Q: What does r2SCAN+rVV10 give for the (011) surface of KCuSnTe2 (Pnma)?
A: The specific surface energy is 0.3 J/m^2.

Task: estimate the G0W0@r2SCAN (with r2SCAN's spin-orbit coupling added) result for AgHfIrS4 (Imma).
Answer: computed G0W0+SOC direct band gap 1.32 eV and computed energy of the minimum direct gap above Eg in G₀W₀ with SO coupling 0.00 eV

Task: estimate the r2SCAN result for yttrium iridate (Fd-3m).
Answer: elongation of the equilibrium morphology 1, equilibrium morphology flatness 1, average surface energy of the equilibrium crystal shape 1.47 J/m^2 and energy of formation of a 5 nm nanocrystal -2.150 eV atom⁻¹

Q: What does r2SCAN give for Pt2Be (P4/mmm)?
A: The D_calc is 17.46 g/cm³, the cohesive energy Ec is 5.62 eV atom⁻¹ and the DOS at the Fermi level is 0.38 per eV per atom.